Computed values

According to HSE, a random alloy of Ba2YRu0.75Ir0.25O6 (Fm-3m) has a computed band gap of 1.33 eV.
At the r²SCAN level, the (001) surface plane of MnAl₃ (I4/mmm) (2 Al termination above MnAl) shows a work function of 4.48 eV.
At the r²SCAN level, the (201̄) surface plane of Sb₂O₅ (C2/c) (O (out of 3 O) termination above half a layer of Sb, O, 2 O (out of 3 O) and O, from the bulk band edges) (remark: The electron affinity lies outside the usual range, so it may be wrong) shows an ionization energy of 10.48 eV.
According to HSE, fluorine substituting for sulfur (F_S) in As₂SeS₂ (P2₁/c) (Wyckoff 4e, x = 0.37, y = 0.63, z = 0.38) (remark: further charges may be stable) has a transition level above valence band (+1/-1) of 1.21 eV and a transition level below conduction band (+1/-1) of 0.58 eV.